According to r2SCAN, tetragonal CaLa₂Mg₅ in I4/mmm, No. 139 has a heat of formation of -0.1 eV atom⁻¹.